{"compound": "(20-23) MAX-phase Hf2SnN surface", "method": "r2SCAN", "surface energy [J/m2]": 1.38}
{"compound": "(201) Mg2 Nb2 Ni1 O8 surface", "space_group": "C2/c, No. 15", "method": "r2SCAN", "surface energy [J/m2]": 1.22}
{"compound": "(311) Al3 Fe2 Si1 surface", "space_group": "Fd-3m, No. 227", "method": "r2SCAN", "surface energy [J/m2]": 1.71}
{"compound": "(111) S1 Zr3 surface", "space_group": "P42/n, No. 86", "method": "r2SCAN+rVV10", "surface energy [J/m2]": 1.78}